Calculated properties

r2SCAN meta-GGA run on Ti6SnPb (Amm2) finished: Pb–neighbour distance averaged over the 12 closest atoms = 2.963 Å